Electrons as charge carriers in tetragonal AlK2F5 (P4/mmm, No. 123) was studied in HSE06 + SOC, where its Seebeck coefficient at 300 K (doping 1e+18 per cm³) equals -437 μV/K, its Seebeck coefficient at 300 K (doping 1e+19 per cm³) equals -243 μV/K and its Seebeck coefficient at 300 K (doping 1e+20 per cm³) equals -86 μV/K.

Within hybrid DFT (HSE06), holes in the valence band of hexagonal TlMgSm (P-62m, No. 189) is found to have a Seebeck coefficient at 300 K (doping 1e+18 per cm³) of -13 μV/K, a Seebeck coefficient at 300 K (doping 1e+19 per cm³) of -13 μV/K, a Seebeck coefficient at 300 K (doping 1e+20 per cm³) of -13 μV/K and a Seebeck coefficient at 300 K (doping 1e+21 per cm³) of 29 μV/K.

Electrons as charge carriers in orthorhombic TaLaSr2N4 (Pmn2_1, No. 31) was studied in r²SCAN + SOC, where its Seebeck coefficient at 300 K (doping 1e+18 per cm³) equals -523 μV/K, its Seebeck coefficient at 300 K (doping 1e+19 per cm³) equals -328 μV/K, its Seebeck coefficient at 300 K (doping 1e+20 per cm³) equals -152 μV/K and its Seebeck coefficient at 300 K (doping 1e+21 per cm³) equals -41 μV/K.

Holes in the valence band of 1T-ZrS2 was studied in HSE06 + SOC, where its Seebeck coefficient at 300 K (doping 1e+18 per cm³) equals 573 μV/K, its Seebeck coefficient at 300 K (doping 1e+19 per cm³) equals 375 μV/K, its Seebeck coefficient at 300 K (doping 1e+20 per cm³) equals 176 μV/K and its Seebeck coefficient at 300 K (doping 1e+21 per cm³) equals 42 μV/K.

Within r²SCAN + SOC, electrons as charge carriers in orthorhombic SrBr2 (Pnma, No. 62) is found to have a Seebeck coefficient at 300 K (doping 1e+18 per cm³) of -355 μV/K, a Seebeck coefficient at 300 K (doping 1e+19 per cm³) of -170 μV/K, a Seebeck coefficient at 300 K (doping 1e+20 per cm³) of -49 μV/K and a Seebeck coefficient at 300 K (doping 1e+21 per cm³) of -66 μV/K.

Within HSE06 + SOC, holes in the valence band of tetragonal Hf2Y2O5S2 (I4/mmm, No. 139) is found to have a Seebeck coefficient at 300 K (doping 1e+18 per cm³) of 506 μV/K, a Seebeck coefficient at 300 K (doping 1e+19 per cm³) of 310 μV/K, a Seebeck coefficient at 300 K (doping 1e+20 per cm³) of 137 μV/K and a Seebeck coefficient at 300 K (doping 1e+21 per cm³) of 26 μV/K.

Within HSE06 + SOC, electrons as charge carriers in tetragonal NbScSi2O8 (I-4m2, No. 119) is found to have a Seebeck coefficient at 300 K (doping 1e+18 per cm³) of -691 μV/K, a Seebeck coefficient at 300 K (doping 1e+19 per cm³) of -493 μV/K, a Seebeck coefficient at 300 K (doping 1e+20 per cm³) of -297 μV/K and a Seebeck coefficient at 300 K (doping 1e+21 per cm³) of -125 μV/K.

Within r²SCAN + SOC, electrons as charge carriers in hexagonal CaSO4 (P6_422, No. 181) is found to have a Seebeck coefficient at 300 K (doping 1e+18 per cm³) of -437 μV/K, a Seebeck coefficient at 300 K (doping 1e+19 per cm³) of -244 μV/K, a Seebeck coefficient at 300 K (doping 1e+20 per cm³) of -87 μV/K and a Seebeck coefficient at 300 K (doping 1e+21 per cm³) of -21 μV/K.

Holes in Ir2Se3 (R-3c) was studied in r²SCAN + SOC (remark: The undoped crystal's own electrons and holes change the coefficient by 10 μV/K or more up to 10¹⁸ per cm³ at 600 K and up to 10¹⁹ at 900 K, and the second set's often at heavier doping and lower temperature too. Those values hang on the gap, and on giving electrons and holes the same relaxation time. r2SCAN usually makes a gap too narrow. HSE06 gives these bands a gap of 1.07 eV), where its Seebeck coefficient at 300 K (doping 1e+18 per cm³) equals 390 μV/K, its Seebeck coefficient at 300 K (doping 1e+19 per cm³) equals 210 μV/K, its Seebeck coefficient at 300 K (doping 1e+20 per cm³) equals 128 μV/K and its Seebeck coefficient at 300 K (doping 1e+21 per cm³) equals 83 μV/K.

Within r²SCAN + SOC, electrons as charge carriers in tetragonal BiAl2Sb (I-42d, No. 122) (remark: The undoped crystal's own electrons and holes change the coefficient by 10 μV/K or more up to 10¹⁸ per cm³ at 900 K, and the second set's often at heavier doping and lower temperature too. Those values hang on the gap, and on giving electrons and holes the same relaxation time. r2SCAN usually makes a gap too narrow. HSE06 gives these bands a gap of 0.86 eV) is found to have a Seebeck coefficient at 300 K (doping 1e+18 per cm³) of -249 μV/K, a Seebeck coefficient at 300 K (doping 1e+19 per cm³) of -193 μV/K, a Seebeck coefficient at 300 K (doping 1e+20 per cm³) of -121 μV/K and a Seebeck coefficient at 300 K (doping 1e+21 per cm³) of -44 μV/K.

Within HSE06 + SOC, electrons as charge carriers in monoclinic Hf3Sr2O8 (C2/m, No. 12) is found to have a Seebeck coefficient at 300 K (doping 1e+18 per cm³) of -577 μV/K, a Seebeck coefficient at 300 K (doping 1e+19 per cm³) of -380 μV/K, a Seebeck coefficient at 300 K (doping 1e+20 per cm³) of -192 μV/K and a Seebeck coefficient at 300 K (doping 1e+21 per cm³) of -58 μV/K.

Within HSE06 + SOC, electrons as charge carriers in ZnSiO3 ilmenite is found to have a Seebeck coefficient at 300 K (doping 1e+18 per cm³) of -364 μV/K, a Seebeck coefficient at 300 K (doping 1e+19 per cm³) of -177 μV/K and a Seebeck coefficient at 300 K (doping 1e+20 per cm³) of -51 μV/K.

Electrons as charge carriers in orthorhombic MgBa2As2 (Cmc2_1, No. 36) was studied in r²SCAN + SOC, where its Seebeck coefficient at 300 K (doping 1e+18 per cm³) equals -413 μV/K, its Seebeck coefficient at 300 K (doping 1e+19 per cm³) equals -222 μV/K, its Seebeck coefficient at 300 K (doping 1e+20 per cm³) equals -78 μV/K and its Seebeck coefficient at 300 K (doping 1e+21 per cm³) equals -34 μV/K.

Holes in chalcopyrite CuInS2 (I-42d) was studied in HSE06 + SOC, where its Seebeck coefficient at 300 K (doping 1e+18 per cm³) equals 599 μV/K, its Seebeck coefficient at 300 K (doping 1e+19 per cm³) equals 401 μV/K, its Seebeck coefficient at 300 K (doping 1e+20 per cm³) equals 211 μV/K and its Seebeck coefficient at 300 K (doping 1e+21 per cm³) equals 66 μV/K.

Electrons as charge carriers in monoclinic Al4BaO7 (C2/c, No. 15) was studied in HSE06 + SOC, where its Seebeck coefficient at 300 K (doping 1e+18 per cm³) equals -384 μV/K, its Seebeck coefficient at 300 K (doping 1e+19 per cm³) equals -196 μV/K and its Seebeck coefficient at 300 K (doping 1e+20 per cm³) equals -59 μV/K.

Electrons as charge carriers in orthorhombic GaAgTeSe (I2_12_12_1, No. 24) was studied in r²SCAN + SOC (remark: The undoped crystal's own electrons and holes change the coefficient by 10 μV/K or more up to 10¹⁸ per cm³ at 900 K, and the second set's often at heavier doping and lower temperature too. Those values hang on the gap, and on giving electrons and holes the same relaxation time. r2SCAN usually makes a gap too narrow. HSE06 gives these bands a gap of 1.18 eV), where its Seebeck coefficient at 300 K (doping 1e+18 per cm³) equals -196 μV/K and its Seebeck coefficient at 300 K (doping 1e+19 per cm³) equals -65 μV/K.

Within r²SCAN + SOC, holes in Li4(BH4)(NH2)3 (I213) (remark: The holes are so heavy that they may hop rather than move in bands, which the calculation assumes) is found to have a Seebeck coefficient at 300 K (doping 1e+18 per cm³) of 756 μV/K, a Seebeck coefficient at 300 K (doping 1e+19 per cm³) of 557 μV/K, a Seebeck coefficient at 300 K (doping 1e+20 per cm³) of 359 μV/K and a Seebeck coefficient at 300 K (doping 1e+21 per cm³) of 165 μV/K.

Within HSE06 + SOC, electrons as charge carriers in monoclinic Bi2Ca2O5 (P2_1/c, No. 14) is found to have a Seebeck coefficient at 300 K (doping 1e+18 per cm³) of -574 μV/K, a Seebeck coefficient at 300 K (doping 1e+19 per cm³) of -376 μV/K, a Seebeck coefficient at 300 K (doping 1e+20 per cm³) of -187 μV/K and a Seebeck coefficient at 300 K (doping 1e+21 per cm³) of -36 μV/K.

Holes in the valence band of Heusler SnTiRu2 was studied in r²SCAN + SOC (remark: The undoped crystal's own electrons and holes change the coefficient by 10 μV/K or more up to 10¹⁹ per cm³ at 300 K, up to 10¹⁹ at 600 K and up to 10²⁰ at 900 K, and the second set's often at heavier doping and lower temperature too. Those values hang on the gap, and on giving electrons and holes the same relaxation time. HSE06 gives these bands a gap of 0.66 eV), where its Seebeck coefficient at 300 K (doping 1e+18 per cm³) equals 181 μV/K, its Seebeck coefficient at 300 K (doping 1e+19 per cm³) equals 189 μV/K and its Seebeck coefficient at 300 K (doping 1e+20 per cm³) equals 65 μV/K.

Holes in the valence band of rhombohedral ErRbS2 (R-3m, No. 166) was studied in hybrid DFT (HSE06), where its Seebeck coefficient at 300 K (doping 1e+18 per cm³) equals 564 μV/K, its Seebeck coefficient at 300 K (doping 1e+19 per cm³) equals 367 μV/K, its Seebeck coefficient at 300 K (doping 1e+20 per cm³) equals 182 μV/K and its Seebeck coefficient at 300 K (doping 1e+21 per cm³) equals 41 μV/K.

Within r²SCAN + SOC, electrons in Sr3BN3 (P4/mmm) (remark: The undoped crystal's own electrons and holes change the coefficient by 10 μV/K or more up to 10¹⁸ per cm³ at 900 K, and the second set's often at heavier doping and lower temperature too. Those values hang on the gap, and on giving electrons and holes the same relaxation time. r2SCAN usually makes a gap too narrow. HSE06 gives these bands a gap of 1.30 eV) is found to have a Seebeck coefficient at 300 K (doping 1e+18 per cm³) of -360 μV/K, a Seebeck coefficient at 300 K (doping 1e+19 per cm³) of -174 μV/K and a Seebeck coefficient at 300 K (doping 1e+20 per cm³) of -51 μV/K.

Within r²SCAN + SOC, holes in the valence band of orthorhombic SnCsPS4 (Pnma, No. 62) is found to have a Seebeck coefficient at 300 K (doping 1e+18 per cm³) of 626 μV/K, a Seebeck coefficient at 300 K (doping 1e+19 per cm³) of 428 μV/K, a Seebeck coefficient at 300 K (doping 1e+20 per cm³) of 229 μV/K and a Seebeck coefficient at 300 K (doping 1e+21 per cm³) of 38 μV/K.

Within HSE06 + SOC, electrons as charge carriers in trigonal Cd2CaP2 (P-3m1, No. 164) is found to have a Seebeck coefficient at 300 K (doping 1e+18 per cm³) of -252 μV/K, a Seebeck coefficient at 300 K (doping 1e+19 per cm³) of -87 μV/K and a Seebeck coefficient at 300 K (doping 1e+20 per cm³) of -84 μV/K.

Electrons as charge carriers in orthorhombic ordered Ba0.75Sr0.25O (Cmmm, No. 65) was studied in r²SCAN + SOC, where its Seebeck coefficient at 300 K (doping 1e+18 per cm³) equals -474 μV/K, its Seebeck coefficient at 300 K (doping 1e+19 per cm³) equals -285 μV/K, its Seebeck coefficient at 300 K (doping 1e+20 per cm³) equals -133 μV/K and its Seebeck coefficient at 300 K (doping 1e+21 per cm³) equals -37 μV/K.